Computed values

compound  space group  theory  r²SCAN energy gap without spin-orbit interaction [eV]
AgSi2BO6  C2/c  r2SCAN  3.24